Computed values

compound	system	functional	remark	result
Mo_Rh in Rh(110) (site depth 1.2 Å)	-	rev-vdW-DF2	this method missed its lab check on pure metals	formation energy of substitutional Mo on the Rh site (referenced to the elemental solids) -1.17 eV; segregation energy relative to the equivalent site 5.2 Å below the surface (negative if this site is favored) -0.15 eV
Ir in place of one Ni atom 0.5 Å below the Ni/Si-terminated NiSi(111) surface	axes b < a < c	RPBE on rescaled rev-vdW-DF2 geometries	the same calculation in rev-vdW-DF2 missed its lab check on pure metals	substitution energy ΔE_sub (Ir source: solid Ir, Ni sink: bulk ferromagnetic Ni) -0.29 eV; segregation energy relative to the equivalent site 4.0 Å below the surface (negative if this site is favored) 0.11 eV
Cu in place of one Co atom 1.9 Å below the Co/Si-terminated CoSi2(110) surface	-	rev-vdW-DF2	this method missed its lab check on pure metals	substitution energy ΔE_sub (Cu source: solid Cu, Co sink: bulk ferromagnetic Co) 1.32 eV; segregation energy relative to the equivalent site 3.8 Å below the surface (negative if this site is favored) -0.10 eV
single B-for-Si substitution in the surface plane of TiSi(210) with mixed Si/Ti termination	axes b < c < a	BEEF-vdW on rescaled rev-vdW-DF2 geometries	the same calculation in rev-vdW-DF2 missed its lab check on pure metals	ΔE for host + BH₃(g) → host with B in place of one Si + 3/2 H₂(g) + Si(s) 0.30 eV; segregation energy relative to the equivalent site 5.0 Å below the surface (negative if this site is favored) 0.69 eV